DFT results

formula  case  method  remark  interlayer shear mode of rigid layers [cm-1]  interlayer breathing mode of rigid layers [cm-1]
bilayer of GaSe-type GaInTe2 (Te-In-Ga-Te from the bottom) on GaSe-type GaInTe2 (Te-Ga-In-Te from the bottom) in AbbA BaaB stacking  stacking listed bottom to top, anions in uppercase  rev-vdW-DF2  not checked against measurements  11.4  21.6